{"formula": "α-alumina", "case": "zinc–hydrogen defect pair (Zn(Al)–H(i)), charge +2, spin 1, about C1 symmetry, nucleus: O with 4 Al at 1.88 to 2.03 Å, 4.46 Å from the atom with the most spin", "xc": "HSE06 hybrid DFT", "principal ¹⁷O hyperfine value (smallest in size) [MHz]": 1.81, "principal ¹⁷O hyperfine value (middle in size) [MHz]": 2.01, "principal ¹⁷O hyperfine value (largest in size) [MHz]": -41.4, "core-polarization part of the isotropic ¹⁷O hyperfine coupling [MHz]": 12.1}